beta-Nb2N (P-31m), (11-21) surface by DFT (r2SCAN) => surface energy 2.4 J/m²
P-aurous bromide by G0W0 from r2SCAN => computed band gap by G0W0 2.81 eV
tetragonal MgCdTe2 (P-4m2), (102) surface by r2SCAN+rVV10 => surface energy 0.6 J/m²
trigonal palladium(II) metaarsenate (P-31m) by DFT-PBEsol => shear modulus 79 GPa, Young's modulus 203 GPa